First-principles data

crystal	space group	case	functional	remark	result
(-111) facet of monoclinic HfO<sub>2</sub> hydroxylated to 2.3 terminal and 2.3 bridging OH sites per nm²	-	band of the antisymmetric Hf-O stretch of O bonded to two Hf (mixed with the skeletal bend at Hf bonded to seven O; one mode per cell) at the reacting site after the step O-H* + Hf(OMe)4 → O-Hf(OMe)3* + MeOH, 1.3 nm² supercell	r²SCAN+rVV10	the product may have lower forms	mean internuclear distance r of the bonds taking part in the stretch 1.932 angstrom; k<sub>∥</sub> (Cartesian, interatomic, along the bond) 20.9 eV/Å²; share of the assigned vibration in the band 58 %
the gas-phase dissociation AlCl(NHtBu)⁺ (rearranged) → Al(NHtBu)⁺ + Cl	-	-	ωB97M-V//ωB97X-D3(BJ)	not checked against measurements	E<sub>diss</sub> at 0 K 4.66 eV
gas-phase reaction W(CH3)6 → W(CH2)(CH3)4 + CH4	-	-	ωB97M(2)//PBE0-D3(BJ)	the same calculation in ωB97M-V missed its lab check on main-group barriers	single-step activation enthalpy at 298 K 132.2 kJ/mol
unpassivated W(110) surface	-	reaction W(CO)6 → W(CO)5* + CO* (dissociative adsorption), surface cell area 1.13 nm²	RPBE//r²SCAN+rVV10	r2SCAN+rVV10 missed its lab check on barriers; a barrierless path may exist; a higher saddle may lie on the way; a lower path may exist; the saddle covers only a later part of the step	forward barrier from the beginning of the reaction path 0.26 eV; TS energy vs. separated reactants -1.95 eV; reverse activation energy 0.62 eV
4H-silicon carbide	-	Si interstitial, overall spin moment 1 μB when the defect charge is -1, 0 μB when it is -2	DD-r²SCAN	one charge is never the lowest (negative U); such values missed their lab check	vertical defect-to-conduction-band transition energy, initial charge -2 0.98 eV; vertical photoluminescence energy for hole capture at charge -2 2.52 eV
gas-phase dissociative ionization e⁻ + SnCl(OMe) → Sn(OMe)⁺ + Cl + 2 e⁻	-	-	PBE0-D3(BJ)//ωB97X-D3(BJ)	not checked against measurements	0 K thermochemical threshold energy 10.62 eV
amorphous In-Ga-Zn oxide (In:Ga:Zn = 5:1:3)	-	O atom (bonded to 2 In and 2 Zn; 2.69 Å from the defect) at an O vacancy holding two H (charge +2; as one H on metal and a hydroxyl; the missing O was bonded to 2 In and 1 Zn; nearest metals In at 2.0 Å, In at 2.1 Å, Zn at 2.3 Å, In at 3.2 Å and Zn at 3.3 Å)	LAK on r²SCAN geometries	such values missed their lab check; a learned potential made the glass	¹⁷O quadrupolar coupling constant C_Q 3.29 MHz
gaseous CuH(vtms)⁻	-	doublet, anion of: hydrido(vinyltrimethylsilane)copper	ωB97X-D3(BJ)	-	E<sub>ZPE</sub> 4.281 eV
CoSi<sub>2</sub> (cobalt disilicide)	Fm-3m, No. 225	(221) surface plane, outer planes as cut: Si2/Co/Si2/Co at depths of 0.0/0.4/0.9/1.3 Å	r²SCAN+rVV10//rev-vdW-DF2	not checked against measurements	surface formation energy (at mid-range chemical potentials) 2.22 J/m²
gas-phase EI fragmentation In(O<sub>2</sub>CH)<sub>2</sub> + e⁻ → [O<sub>2</sub>CH]⁺ (rearrangement ion) + In(O<sub>2</sub>CH) + 2e⁻	-	-	B2GP-PLYP-D3(BJ)//ωB97X-D3(BJ)	not checked against measurements	0 K thermochemical threshold energy 9.60 eV
reaction of adsorbed HBr with adsorbed O to give adsorbed OH and adsorbed Br on the Si-terminated (110) surface of Mo<sub>3</sub>Si	-	-	RPBE//rev-vdW-DF2	no saddle was found on the path; the top lies below the separated reactants or products	E<sub>max</sub>(proposed path) − ΣE(separately adsorbed reactants) -0.06 eV
the gas-phase reaction BrF3 → BrF2 + F	-	-	PBE0-D3(BJ)	not checked against measurements	bond dissociation enthalpy at 298 K 226.2 kJ/mol; entropy of reaction at 298 K and 1 bar 140 J/(mol K)
bare Ru(0001)	-	reaction Ta(NMe2)5 → C10H29N5Ta* + H* (by C-H scission; Ta(NMe2)5 = pentakis(dimethylamido)tantalum) at a full inhibitor layer of acetylacetone (enol) (bound by Hacac → C5H7O2* + ½ H2; 2.5 per nm²), less one molecule per cell,, 1.57 nm² cell, gas at 10 Pa	transition-state theory on r²SCAN+rVV10	not checked against measurements; a product has no bond to the surface, and might desorb; assumes that the H is carried off; with estimated vibrations	log10 of the net rate per site in s⁻¹ at 150 °C, ignoring competing reactions 0.0; log10 of the net rate per site in s⁻¹ at 250 °C, ignoring competing reactions -1.2; log10 of the net rate per site in s⁻¹ at 350 °C, ignoring competing reactions -2.0
MoSi<sub>2</sub> (molybdenum disilicide)	I4/mmm, No. 139	substitutional Ge impurity at the Si site	r2SCAN	not checked against measurements; may not be converged with the cell's size	defect formation energy of dissolved Ge, chemical potentials fixed by bulk Ge and bulk Si 0.71 eV
gas-phase reaction ZrMe → Zr + Me	-	-	a collision-limit estimate on PBE0-D3(BJ)	not checked against measurements; a ground state's spin is unsure; spin-orbit coupling is treated only roughly	upper bound on log10(k∞/s⁻¹) at 200 °C -13.3; upper bound on log10(k∞/s⁻¹) at 300 °C -8.2; upper bound on log10(k∞/s⁻¹) at 400 °C -4.7
first intermediate in the aqueous cleavage of the Si-N bond of Si(OH)3-N(SiH3)2 (a cluster model of silicon nitride) by F⁻ with NH4⁺	-	3 further explicit waters, etchant at 1 mol/L, its parts already together, associative path; at this point: adduct	B3LYP-D4/C-PCM	-	Si–N(leaving group) distance 1.758 angstrom; internuclear separation R(Si–F) of the new bond 1.764 angstrom; bond angle between the newly attached and departing groups 90 deg
splitting of chemisorbed SiH<sub>2</sub>Cl<sub>2</sub> into adsorbed SiHCl<sub>2</sub> and a hydrogen adatom on Si-terminated C54-type TiSi<sub>2</sub>(111)	-	-	harmonic transition-state theory on optB88-vdW//rev-vdW-DF2	the same calculation in rev-vdW-DF2 missed its lab check on barriers; no saddle, as the path falls straight to the products	log₁₀ of the forward rate constant k<sub>f</sub> (s⁻¹) at 200 °C 12.9; log₁₀ of the forward rate constant k<sub>f</sub> (s⁻¹) at 300 °C 12.8; log₁₀ of the forward rate constant k<sub>f</sub> (s⁻¹) at 400 °C 12.8; log10 of the backward rate constant in site⁻¹ s⁻¹ at 300 °C and unit coverages 8.4; log₁₀ of the surface reaction probability per collision from the gas phase at 300 °C -0.2
a 3-atom Co cluster on Si(110), with one H on each top Si atom	-	lowest form found, including any reaction with the surface	r²SCAN+rVV10	this method missed its lab check; it reacts with the surface, and a lower structure may well be missing; the reference is hcp Co, though this method puts fcc lower	formation energy per atom relative to the bulk metal 1.34 eV
shorted MIM capacitor with a wurtzite Al<sub>0.67</sub>Sc<sub>0.33</sub>N(0001) dielectric and Pt(111) electrodes	-	8 cation planes thick, ordered alloy with zigzag chains of the rarer cation, at +1% biaxial strain, fcc Pt strained to fit the film, abrupt single-domain model	TASK on r²SCAN+rVV10 geometries	the same calculation in r2SCAN+rVV10 missed its lab check; includes any change in the interface's bonding	change in electron Schottky barrier height on polarization reversal (P away from minus toward the electrode) -0.22 eV
ZnInGaO<sub>4</sub> (indium gallium zinc oxide)	R3m, No. 160	substitutional Sn impurity at the Zn site, modeled as ordered, net charge +2 per defect, ignoring phonon scattering by free carriers, mean over all directions	PBEsol (partly with r²SCAN force constants) + T-matrix and Boltzmann transport	the same calculation in r2SCAN missed its lab check on dopants that give free carriers; the defect's scattering is probably a little low; the real, disordered material conducts heat much less well	defect density threshold for 10% suppression of κ<sub>ph</sub> at T = 300 K 7.5e+19 cm^-3
polar Pca2_1 HfO<sub>2</sub>(001) slab between the Zr faces of two ZrN(111) electrodes shorted together	-	abrupt-interface monodomain model, film of 8 cation planes numbered in the direction P points, ZrN (rock salt) epitaxially strained to the film, P vs. cubic fluorite	r²SCAN+rVV10	not checked against measurements; the electrode is strained by up to 6.9%	cation ⟨q<sub>Bader</sub>⟩ in cation layer 1 2.18 e; cation ⟨q<sub>Bader</sub>⟩ in cation layer 2 2.66 e; cation ⟨q<sub>Bader</sub>⟩ in cation layer 3 2.66 e; cation ⟨q<sub>Bader</sub>⟩ in cation layer 4 2.66 e; cation ⟨q<sub>Bader</sub>⟩ in cation layer 5 2.66 e; cation ⟨q<sub>Bader</sub>⟩ in cation layer 6 2.65 e
BN	F-43m	interstitial Na	r2SCAN	-	QTAIM charge of the Na atom with the defect in the +1 charge state 0.75 e; QTAIM charge of the Na atom with the defect in the 0 charge state 0.76 e
TiN(100) (clean surface)	-	inhibitor layer of 1,2,4-triazole (bound by triazole → C2H2N3* + ½ H2), 1.78 nm² surface unit cell	optB88-vdW//r²SCAN+rVV10	r2SCAN+rVV10 missed its lab check on layers' densities and losses	reaction energy per added molecule from 3.9 to 4.5 per nm² -1.95 eV; reaction energy per added molecule from 4.5 to 5 per nm² -1.52 eV; reaction energy per added molecule from 5 to 5.6 per nm² -1.37 eV; reaction energy per added molecule from 5.6 to 6.2 per nm² 1.02 eV
an N dangling bond (backed by two Si) with added H near the interface of Si3N4 on Si(001)	-	0.7 Å into the Si from interface 1	r2SCAN	one site in one model; a lower structure may be missing; the same calculation in HSE06 missed its lab check	binding energy relative to an isolated H atom with the Fermi level at the Si valence band maximum (positive = bound) 3.91 eV; energy gained on binding a free hydrogen atom when the Fermi level lies at silicon mid-gap 3.53 eV; E<sub>bind</sub> (isolated H atom reference, E<sub>F</sub> = E<sub>CBM</sub>(Si), > 0 if bound) 3.15 eV
gas-phase dissociation TiMeCl⁻ → TiCl⁻ + CH3	-	-	ωB97M-V//ωB97X-D3(BJ)	not checked against measurements; a ground state's spin is unsure	E<sub>diss</sub> at 0 K 2.56 eV
rutile TiO<sub>2</sub> supercell (8 formula units) with 1 Al substituting for Ti and 1 F for O	-	most stable candidate in the search, +2% biaxially strained (001) layer with Cm symmetry, rutile prototype axes with b ≥ a	PBEsol	not checked against measurements; undoped rutile TiO2 comes out much too soft; includes local shifts around the defects	average Ti polar off-centering along a 0.025 angstrom; site-averaged Ti polar displacement δ<sub>b</sub> 0.025 angstrom; average Ti polar off-centering along c 0.054 angstrom
Al<sub>3</sub>Zr (zirconium trialuminide)	I4/mmm, No. 139	randomly placed Al vacancies, D0₂₃-type, 5.8 in every 100 lattice sites, corresponding to 8% of the aluminum sites, no phonons, directionally averaged	PBEsol + Kubo-Greenwood	not checked against measurements	residual electrical resistivity 123 μΩ·cm; specific residual resistivity of the defects ρ<sub>0</sub>/c 21 μΩ cm per % of sites
parallel bilayer of HfSe2 sliding from AbC AbC to AbC BcA stacking	-	stacking written from the bottom layer up, anion sites capitalized	LDA	not checked against measurements; rough, as the gap is nearly or fully closed; the LDA lacks long-range dispersion	interlayer binding energy (in AbC AbC stacking) 14.05 meV/Å²
unmodified cobalt (0001)	-	ordered monolayer of the amine C12H27N (R-NH2 → RNH2*, R = dodecyl), 2-molecule cell, 5.44 molecules/nm²	optB88-vdW on rev-vdW-DF2 geometries	not checked against measurements; noisy by about 0.05 eV	substrate workfunction (WF) before SAM deposition 5.24 eV
wurtzite Ga0.75Sc0.25N with Al on 50% of the cation sites	-	stress-free, one quasi-random Al24Sc12Ga12N48 cell	HSE06	not checked against measurements	static dielectric constant perpendicular to c at fixed strain 9.28; low-frequency dielectric constant for E ∥ c, clamped cell 12.01
monoclinic gallium(III) oxide	-	pair made of a Ga vacancy defect and a substitutional Ge impurity at the Ga site, most stable configuration of each charge state	DD-r²SCAN	not checked against measurements	defect relaxation volume in charge state -2 at E<sub>F</sub> = E<sub>VBM</sub> -0.2 Å3; relaxation volume (charge state -2, electron reservoir at the CBM) -14.6 Å3; dE_f/dε_∥ ((001) biaxial strain, tension positive, charge state -2, E<sub>F</sub> = E<sub>VBM</sub>) 96 meV/%; ∂E<sub>form</sub>/∂ε for [100] uniaxial loading with free lateral relaxation, tensile strain positive, charge -2, Fermi energy at the VBM -94 meV/%
gas-phase ion-pair formation e⁻ + InH2(NMe3) → InH2⁻ + NMe3⁺ + e⁻	-	-	r²SCAN-D4//ωB97X-D3(BJ)	not checked against measurements	0 K thermochemical threshold energy 6.95 eV